Computed values

[B3LYP-D4/C-PCM] reaction in which H₂O₂ in water oxidizes the silicon–germanium bond of the SiGe model cluster SiH₂(GeH₃)-GeH₃, +4 explicit H2O, 1 M etchant, 1-step oxidation (remark: this method missed its lab check; ωB97M-V's barriers for Ge and SiGe are far above those from measured etch rates): free energy difference at 25 °C between the two points that fix the ωB97M-V barrier (upper minus lower) = 121.3 kJ mol⁻¹